Simulation summary

elementary reaction Si₂H₆* → SiH₃SiH₂* + H* on Si-terminated WSi₂(112) (tetragonal phase) at a preadsorbed Si coverage of 14.5 nm⁻², 1.24 nm² cell; r2SCAN+rVV10//rev-vdW-DF2 (remark: the same calculation in rev-vdW-DF2 missed its lab check on clean surfaces' barriers; the surface itself rearranges; the layer rearranges into a lower form than its reference; an adsorbed state may be short-lived; the search may have missed a lower arrangement of the layer); activation energy from the adsorbed reactant 0.38 eV
cleavage of oxygen from surface-bound CH₃CCHC(CH₃)O, with CH₃CCHCCH₃ and O both staying adsorbed, on NiAl(100) terminated by aluminum; rev-vdW-DF2 (remark: this method missed its lab check; a lower path, on which other bonds change too, may exist); activation energy from the adsorbed reactant 0.45 eV
splitting of surface-bound MoOCl into surface-bound MoO and one chlorine adatom on the molybdenum/silicon-terminated (110) face of tetragonal MoSi₂; r2SCAN+rVV10//rev-vdW-DF2 (remark: the same calculation in rev-vdW-DF2 missed its lab check); activation energy from the adsorbed reactant 2.00 eV
step Ru(acac)3* → Ru(CH₃C(O)CHC(CH₂)O)(acac)2* + H* on the (0001) face of ruthenium precovered by 5.7 NH adsorbates per nm², 1.59 nm² cell, acac: acetylacetonate; r2SCAN+rVV10//rev-vdW-DF2 (remark: the same calculation in rev-vdW-DF2 missed its lab check on clean surfaces' barriers); activation energy from the adsorbed reactant 0.14 eV
reaction SiH3N(CH3)2* → N(CH3)2* + SiH3* on Ni-terminated δ-Ni2Si(100) (axes b < a < c) precovered with 13.4 Si per nm², 1.05 nm² cell; RPBE//rev-vdW-DF2 (remark: the surface itself rearranges; the reactant is unbound in this method, so this means little); activation energy from the adsorbed reactant 0.51 eV
the reaction HfCpCl3* → Hf(cyclo[CCHCHCHCH])Cl3* + H* on Si-terminated HfSi(210) (axes b < c < a); rev-vdW-DF2 (remark: this method missed its lab check; the barrier may be too low, as DFT didn't follow the whole path); activation energy from the adsorbed reactant 0.96 eV; transition-state energy relative to the gas-phase reactant -1.42 eV
reaction Rh(CH2CHCH2)(CO)2* → Rh(CO)2* + CH2CHCH2* on Si-terminated MnP-type RhSi(011) (axes b < a < c) precovered with 20.2 Rh per nm², 1.58 nm² cell; RPBE//rev-vdW-DF2 (remark: an adsorbed state may be short-lived; it may split as it lands; the surface itself rearranges; the top lies below the separated reactants or products); activation energy from the adsorbed reactant -0.10 eV
reaction Al(CH3CH(CH2)CH3)3* → Al(CH3CH(CH2)CH3)2* + CH3CH(CH2)CH3* on Al-terminated RuAl(100) precovered with 1.2 dmbd per nm², 1.61 nm² cell, dmbd: 2,3-dimethylbutadiene; r2SCAN+rVV10//rev-vdW-DF2 (remark: the same calculation in rev-vdW-DF2 missed its lab check on clean surfaces' barriers); activation energy from the adsorbed reactant 1.15 eV